At the PBE+D3(BJ) level, SnPt2Se6 (space group C2/m) shows a cell parameter a of 12.20 Å, a unit cell dimension b of 3.816 Å, a lattice parameter c of 8.332 Å, a D_calc of 8.452 g cm⁻³, a nearest-neighbor distance averaged over all atoms of 2.545 Å and a lattice parameter β (conventional cell) of 95.42 degrees. At the PBE level, Li2TaSbN4(010) (space group C2/m) (6.1 Å film) shows a computed VBM–CBM gap of 0.00 eV.